DFT results

When the interface of β-Ga0.75Al1.25O3 with β-In0.25Al0.75GaO3, coherently strained to (010)-oriented β-Ga2O3 is calculated with a dielectric-dependent hybrid + SOC, the electron barrier from the first layer into the second is -0.772 eV, the theoretical first layer's gap is 6.367 eV and the theoretical second layer's gap is 5.541 eV.
We ran r2SCAN+rVV10 on Pbcn W2C(010) on P42/mnm IrO2(100) and found that its work of separation is 4.84 J/m², its shortest distance across is 1.96 Å and its contact potential is -1.36 eV.